Computed values

formula  space group  system  functional  remark  result  experimental value
La3Al4Ge2  C2/m  Sn substituting for Ge, 1 in 6  r2SCAN meta-GGA  -  lattice constant a 11.73 Å; lattice constant b 4.362 Å; lattice constant c 8.800 Å; mean distance from the doped site to its 3 nearest neighbours 2.631 Å; change in volume per atom 1.556 %  -
Na2CdTiO4  I-4  (100) surface, 7.6 Å film  r2SCAN meta-GGA  -  electron affinity 3.18 eV  -
rhombohedral zinc(II) oxide (ZnO)  R3m, rhombohedral  neutral vacancy on the Zn sublattice (VZn) (site 1 of 4), 32 atoms/cell  MS1  doubtful: the moment doesn't fit the electron count, so bands are partly filled on this k-mesh  calculated widest gap near the Fermi level 0.914 eV; calculated gap between filled and empty levels 0.000 eV  undoped ZnO (phase not stated): band gap = 3.37 eV (direct, bulk, approximate)
tetragonal Zr6AuAg  I4/mmm, tetragonal  -  DFT (PBEsol)  -  volume 20.8 Å³ per atom  -
monoclinic Mg3WO6  P21/c, monoclinic  -  r2SCAN meta-GGA  -  calculated widest gap near the Fermi level 3.644 eV; calculated gap between filled and empty levels 3.644 eV  -
rhombohedral Sb4Te3  R-3m, rhombohedral  Se-on-Te substitution (SeTe) (3-fold site), doped with 8.33% selenium  DFT-LDA  -  calculated gap between filled and empty levels 0.016 eV  -
tetragonal Ga4NAs2Sb (100) surface  I-42m, tetragonal  5.5 Å thick layer  r2SCAN meta-GGA  -  mean distance to the nearest neighbour 2.203 Å; distance between the film's outermost nuclei 3.221 Å; shortest distance between two atoms 1.974 Å  -
monoclinic Pb3S2Se (010) surface  P21/m, monoclinic  8.4 Å thick layer  HSE12s  -  ionization potential 5.01 eV  -
monoclinic Sc3HfAl8  Cm, monoclinic  neutral vacancy on the Sc sublattice (VSc) (next to 12 Al, 1 Hf and 3 Sc), 36-atom simulation cell, with respect to the elemental phases  r2SCAN meta-GGA  -  defect formation energy 2.86 eV  -
monoclinic Cd5SSeTe3 (010) surface  Cm, monoclinic  6.7 Å thick layer  DFT (PBEsol)  -  electron affinity 3.91 eV  -
orthorhombic La2YPt4Ga3  C222, orthorhombic  neutral antisite Y on the La sublattice (YLa), 30-atom simulation cell, with respect to the elemental phases  r2SCAN meta-GGA  doubtful: it includes the strain energy of another functional's geometry  defect formation energy 0.09 eV  -
triclinic Sc5SeS5  P-1, triclinic  Al-on-Sc substitution (AlSc) (site 2 of 3), 1/15 substitution  BEEF-vdW  doubtful: it includes the strain energy of another functional's geometry  substitution energy 3.14 eV  -
monoclinic LiCdInSe3  Cm, monoclinic  Cl-on-Se substitution (ClSe) (next to 1 Cd, 2 In and 1 Li), 1/18 substitution  SCAN+rVV10  doubtful: it includes the strain energy of another functional's geometry  substitution energy 0.40 eV  -
monoclinic Sc4GaTe2Se  P2/m, monoclinic  neutral Te self-interstitial (Te_i), 32 atoms/cell  HSE06 hybrid DFT  doubtful: a label or description may not fit the structure that was computed  density of states within about 0.4 eV of the Fermi level 0.353 states/eV per atom  -
orthorhombic Co7Ge  Pmm2, orthorhombic  neutral vacancy on the Co sublattice (VCo) (site 2 of 5), 32 atoms/cell  r2SCAN+rVV10  -  density of states within about 0.4 eV of the Fermi level 0.819 states/eV per atom; spin polarisation near the Fermi level -63.24 %; net spin moment of the cell 46.52 μB; largest spin moment on one atom 1.981 μB  -
monoclinic Ca2Zn3Al  Cm, monoclinic  -  SOGGA  -  density of states within about 0.2 eV of the Fermi level 0.468 states/eV per atom  -
tetragonal ordered AgCl0.5Br0.5  I-42d, tetragonal  -  DFT (PBEsol)  -  volume 27.2 Å³ per atom  -
monoclinic In2Ga3P4As  Cm, monoclinic  -  HSE06 hybrid DFT  -  lattice constant a 13.30 Å; lattice constant b 4.004 Å; lattice constant c 9.853 Å; density 4.627 g/cm³; mean distance to the nearest neighbour 2.418 Å; β of the conventional cell 119.3 °  -
monoclinic In7As5Sb2  C2/m, monoclinic  S-on-Sb substitution (SSb), 1/4 substitution  DFT (PBEsol)  -  lattice constant a 6.984 Å; lattice constant b 28.64 Å; lattice constant c 4.023 Å; mean distance from the doped site to its 6 nearest neighbours 2.814 Å; change in volume per atom -1.760 %  -
trigonal RbKAg2Te2  P-3m1, trigonal  Co-on-Ag substitution (CoAg), 1/8 substitution  AM05  -  net spin moment of the cell 2 μB; largest spin moment on one atom 1.769 μB  -
α-Y2NCl3  -  neutral vacancy on the Cl sublattice (VCl) (3-fold site), 24-atom simulation cell, with respect to the elemental phases  HSE06 hybrid DFT  doubtful: it includes the strain energy of another functional's geometry  defect formation energy 4.36 eV  -
cubic ZrFeZn4  F-43m, cubic  Ni-on-Fe substitution (NiFe), 1/4 substitution  DFT (PBEsol)  -  density of states within about 0.4 eV of the Fermi level 0.698 states/eV per atom  -
orthorhombic ordered MgS0.2Se0.8  Immm, orthorhombic  -  HLE17  -  hole mass (harmonic mean over directions) 0.691 m_e  -
YSiTe3  -  neutral vacancy on the Y sublattice (VY) in a sheet, 40-atom simulation cell, with respect to the elemental phases  DFT-LDA  doubtful: it includes the strain energy of another functional's geometry  defect formation energy 6.72 eV  -